crystal & space group & system & functional & remark & result \\
\hline
Co$_2$FeSb & I4/mmm, no. 139 & -1.5% biaxial strain in the (001) plane & DFT (PBEsol) & without LO-TO splitting & highest optical phonon frequency at Γ 246 1/cm \\
As$_2$GeRb$_2$ & Ibam, no. 72 & - & DFT (PBEsol) & doubtful & mean high-frequency relative permittivity 6.950; directionally averaged long-wavelength refractive index 2.636 \\
CdGeNa$_2$Se$_2$Te$_2$ & C2, no. 5 & - & PET-OMAD-S (machine-learned potential) & - & B$_0$ 26 GPa \\
BeSe$_3$Te$_2$Zn$_4$ & Imm2, no. 44 & -1.5% uniaxial strain along [010] & optB88-vdW+U & - & calculated E$_g$ (direct) 1.477 eV \\
C$_2$Ge$_3$Mo$_4$SiSr$_2$ & I4mm, no. 107 & - & rev-vdW-DF2 & doubtful: it includes the strain energy of another functional's geometry & mixing energy relative to SrMo$_2$Si$_2$C and SrMo$_2$Ge$_2$C in the P4/mmm structure -1.154 meV/atom \\
W3MoS2Se6 & P3m1 & -0.75% biaxial strain in the (0001) plane & PET-OMat-S+D3(BJ) (machine-learned potential) & - & strain energy per atom 1.603 meV/atom; ⟨σ$_∥$⟩ (tension positive) -1.786 GPa \\
CdCl$_6$Cs$_2$Sn & Fm$\bar{3}$m, no. 225 & - & hybrid DFT (HSE06) & - & E$_f$ -1.55 eV/atom \\
B2 CuPd & Pm$\bar{3}$m, no. 221 & at 4 GPa & DFT (r2SCAN) & without LO-TO splitting & highest optical phonon frequency at Γ 224 1/cm \\
InGa5P3Sb3 & P3m1 & - & DFT (PBEsol) & - & volume 25.0 Å^3/atom \\
C$_2$N$_2$NiSSe & Cm, no. 8 & - & hybrid DFT (HSE06) & - & magnetic moment per atom 0.29 μB/atom \\
Hf3CN2 & Immm & - & MACE-MPA-0 (machine-learned potential) & - & volume 11.9 Å^3/atom \\
VFeIrPt & Pmmm & - & DFT (PBEsol) & doubtful & a 3.683 angstrom; b 3.764 angstrom; c-axis length 3.813 angstrom; D$_{calc}$ 15.52 g/cc; average nearest-neighbour interatomic distance 2.633 angstrom \\